| crystal | space group | functional | incompressibility [GPa] | expt. |
|---|---|---|---|---|
| Nb<sub>3</sub>Te<sub>2</sub> | No. 139 | r2SCAN | 50 | - |
| CdBeS<sub>2</sub> | No. 33 | r2SCAN | 76 | - |
| wurtzite AlN | P63mc | r2SCAN | 210 | bulk modulus = 207.9 GPa (hexagonal) |
| MnCo<sub>2</sub>Ga<sub>8</sub> | No. 65 | r2SCAN | 91 | - |
| GaGeO3 | P-31m | r2SCAN | 137 | - |
| PtTl<sub>2</sub> | No. 140 | r2SCAN | 75 | - |
| MgHgSn<sub>2</sub>P<sub>4</sub> | No. 82 | r2SCAN | 64 | - |
| orthorhombic Ca<sub>3</sub>AsN | - | r2SCAN | 65 | - |
| CuScS<sub>2</sub> | No. 156 | r2SCAN | 91 | - |
| Al<sub>2</sub>Hf<sub>5</sub>N<sub>3</sub> | No. 166 | r2SCAN | 181 | - |
| CdTeI | C2/m | r²SCAN+rVV10 | 18 | - |
| Zr<sub>2</sub>Fe<sub>3</sub>Ga | No. 194 | r2SCAN | 134 | - |
| ZrNi<sub>2</sub>Al<sub>5</sub> | No. 139 | r2SCAN | 131 | - |
| Ti6InSb | Amm2 | r2SCAN | 114 | - |
| Ta<sub>5</sub>Sb<sub>4</sub> | No. 87 | r2SCAN | 111 | - |
| Ca<sub>6</sub>Sn<sub>2</sub>O | No. 225 | r2SCAN | 44 | - |